{"formula": "cubic Ga3AlAu4Zr4", "sg": "P-43m, No. 215", "xc": "MACE-MPA-0 (machine-learned potential)", "V/N [Å^3/atom]": 21.0}